{"formula": "cubic CaRbF3", "sg": "Pm-3m", "xc": "DFT-PBE", "static permittivity": 16.1}
{"formula": "monoclinic ScBr2Cl", "sg": "Pm", "xc": "r2SCAN+D3(BJ)", "static permittivity": 6.7}